Calculated properties

Crystal & Symmetry & Theory & Remark & Highest optical phonon frequency at Γ [cm⁻¹] \\
\hline
Li3MnO4 & Pmn21 & r²SCAN+U & without LO-TO splitting & 816 \\
Ti$_3$Sn & Cmcm, #63 & r²SCAN & without LO-TO splitting & 269 \\
PdSe$_2$Br$_6$ & P$\bar{1}$, #2 & r²SCAN+rVV10 & without LO-TO splitting & 278 \\
Ca2AlRhO5 & Cmc21 & r²SCAN & without LO-TO splitting & 798 \\
MnSn$_3$Te$_4$ & Cmmm, #65 & r²SCAN+rVV10 & without LO-TO splitting & 138 \\
nickelblödite (Na$_2$Ni(SO$_4$)$_2$·4H$_2$O) & - & r²SCAN+U & without LO-TO splitting & 3546 \\
β-lithium vanadium oxyphosphate & - & r²SCAN+U & without LO-TO splitting & 1151 \\
NiP$_2$Se$_6$ & C2, #5 & r²SCAN+rVV10 & without LO-TO splitting & 514 \\
CuZn$_2$F$_6$ & P2$_1$/c, #14 & r²SCAN & without LO-TO splitting & 519 \\
BaSn2O3 & Cmcm & r²SCAN & without LO-TO splitting & 633 \\
C$_{10}$H$_{16}$Li$_4$N$_2$O$_{10}$ & P$\bar{1}$, #2 & r²SCAN+rVV10 & without LO-TO splitting & 3715 \\
CaTa$_2$O$_3$(PO$_4$)$_2$ & C2/c, #15 & r²SCAN & without LO-TO splitting & 1185 \\
Ho2SiO4S & Pbcm & r²SCAN & without LO-TO splitting & 999 \\
gadolinium oxybromide & P4/nmm, #129 & r²SCAN+rVV10 & without LO-TO splitting & 516 \\
Cs$_3$InO$_3$ & P2$_1$/c, #14 & r²SCAN+rVV10 & without LO-TO splitting & 570 \\
CuSeO4·H2O & P-1 & r²SCAN & without LO-TO splitting & 3524 \\